Q: What does PBEsol+U give for PdAs2O6 (space group P-31m)?
A: The static dielectric constant is 11.6.

Q: What does r²SCAN give for hcp Al (space group P63/mmc)?
A: The wavenumber shift per unit pressure of the highest-lying mode is 7.2 cm-1/GPa, the Grüneisen parameter γi of the highest-wavenumber mode is 1.85, the lowest mode Grüneisen parameter γi, excluding modes below 50 cm-1 is 1.8 and the K0 is 88 GPa.
Measurements on Al (fcc, Fm-3m) find a bulk modulus of 72.2 GPa (298 K).

Task: estimate the PBEsol result for Fe5Ir (space group Cmmm).
Answer: electrical resistivity along the a axis at 300 K 11 μΩ cm, b-axis resistivity at 300 K 12 μΩ cm and ρc(300 K) 12 μΩ cm

Q: What does r²SCAN and r²SCAN+rVV10 give for CsY(SeO3)Cl2 (space group P21/c)?
A: The static dielectric constant is 7.0.

Task: estimate the r²SCAN result for K2PO3F (space group Pnma).
Answer: average vibrational frequency of the potassium atoms 126 cm^-1, average vibrational frequency of the phosphorus atoms 627 cm^-1, average vibrational frequency of the oxygen atoms 462 cm^-1 and average vibrational frequency of the fluorine atoms 309 cm^-1

Task: estimate the r²SCAN result for Sc8As4S3 (space group C2/m).
Answer: ħω_ph at 50% of cumulative ρ(77 K) 20 meV

Q: What does r²SCAN+rVV10 and r²SCAN give for C3H4KN7O (space group P21)?
A: The single-crystal elastic constant C44 is 16.2 GPa, the single-crystal elastic constant C55 is 17.1 GPa, the single-crystal elastic constant C66 is 8.1 GPa, the single-crystal elastic constant C15 is 2.3 GPa, the single-crystal elastic constant C25 is 3.3 GPa and the single-crystal elastic constant C35 is 28.1 GPa.

Task: estimate the r²SCAN and r²SCAN+rVV10 result for NbS2Cl2 (space group C2/m).
Answer: electronic part of the relative permittivity (εel) 5.14, lattice contribution to the permittivity ε_latt 1.21, refractive index n 2.27, linear birefringence 0.417, R (below Eg) 0.150 and electronic polarisability 15.0 Å³ per formula unit

Q: What does r²SCAN+rVV10 give for ZnBr2 (space group I41/acd)?
A: The specific heat at constant volume at 298 K is 0.319 kJ/(kg K).

Task: estimate the r²SCAN + spin-orbit coupling result for mobile electrons in NaGaH3BP2O10 (space group C2/c).
Answer: S (300 K, doping 1e+18 cm⁻³) -409 μV/K, S (300 K, doping 1e+19 cm⁻³) -218 μV/K and S (300 K, doping 1e+20 cm⁻³) -71 μV/K

Task: estimate the r²SCAN+U result for Mg2FeTeO6 (space group P1) (at T = 300 K).
Answer: κ_lat 7.8 W/(m K), isotope-pure lattice thermal conductivity (LTC) 7.9 W/(m K), κ_lat (grain size 100 nm) 5.1 W/(m K), thermal diffusivity due to phonons 2.8 mm²/s, isochoric heat capacity per unit volume 2.84 MJ/(m³ K) and heat-capacity-weighted mean anharmonic linewidth relative to frequency (%) 1.5

Q: What does r²SCAN + spin-orbit coupling give for mobile electrons in Mg2CdO3 (space group Cc)?
A: The maximum PF/τ at 300 K is 2.3 ×10¹⁰ W/(m K² s), the maximum PF/τ at 600 K is 6.4 ×10¹⁰ W/(m K² s) and the maximum PF/τ at 900 K is 12 ×10¹⁰ W/(m K² s).

Task: estimate the r²SCAN result for IrSi3As2 (space group P1).
Answer: powder SHG coefficient 124 pm/V, largest nonlinear optical coefficient d with fundamental and second harmonic polarised in the same direction 290 pm/V and Miller coefficient 0.030 pm/V

Q: What does r²SCAN give for ScGeTaO6 (space group P42nm) (remark: signs depend on the cell's orientation)?
A: The piezo constant e15 is 0.70 C/m², the piezo constant e31 is 0.67 C/m² and the piezo constant e33 is 0.25 C/m².

Q: What does r²SCAN give for La2Ni4GeP3 (space group P-4m2)?
A: The electron-phonon resistivity at 300 K is 46.0 μΩ cm.

Q: What does r²SCAN+U and HSE06 give for KNaMnSi4O10 (space group P-1)?
A: The highest polar LO phonon frequency is 1181 cm^-1.

Task: estimate the r²SCAN result for CaAgP (space group Pnma).
Answer: highest polar LO phonon frequency 295 cm^-1

Q: What does r²SCAN+U and HSE06 give for Sr2ScMoO6 (space group P21/c)?
A: The static dielectric constant is 32.5.

Q: What does HSE06 + spin-orbit coupling give for free holes in La2YSbO7 (space group Imma)?
A: The S (600 K, doping 1e+18 cm⁻³) is 649 μV/K, the S (600 K, doping 1e+19 cm⁻³) is 451 μV/K, the S (600 K, doping 1e+20 cm⁻³) is 257 μV/K and the S (600 K, doping 1e+21 cm⁻³) is 87 μV/K.

Q: What does r²SCAN+U+rVV10 give for fresnoite-type (NH4)2V3O8?
A: The magnetization M is 0.05 Bohr magnetons per atom.

Q: What does r²SCAN+rVV10 give for γ′-GaSe (space group R-3m) (at 300 K)?
A: The phonon frequency below which 50% of the heat is carried is 52 cm^-1 and the phonon frequency below which 90% of the heat is carried is 105 cm^-1.

Task: estimate the PBEsol + spin-orbit coupling result for HfCo2Si2 (space group I4/mmm).
Answer: electrical resistivity along the a axis at 300 K 19 μΩ cm and ρc(300 K) 7.9 μΩ cm

Task: estimate the r²SCAN+U result for Mg2CrV3O8 (space group R-3).
Answer: Mg root mean square displacement (1D RMSD) at 0 K 0.048 Å, Cr root mean square displacement (1D RMSD) at 0 K 0.036 Å, V root mean square displacement (1D RMSD) at 0 K 0.038 Å and O root mean square displacement (1D RMSD) at 0 K 0.051 Å

Q: What does r²SCAN give for Sr4PbO5 (space group I4)?
A: The specific heat at constant volume at 298 K is 0.354 kJ/(kg K).